DFT results

## Se vacancy decorated with H near the amorphous Al2O3/monolayer WSe2 interface, interface 1, 1.6 Å deep in the monolayer WSe2
TASK results
remark: one site in one model; the passivant doesn't stay bonded at the defect; includes a wider rearrangement of the stack; the defect moves or rebonds away from this site; its depth differs with its charge; the same calculation in HSE06 missed its lab check
transition level above valence band of monolayer WSe2 (+1/0): 1.23 eV
transition level above valence band of monolayer WSe2 (0/-1): 0.94 eV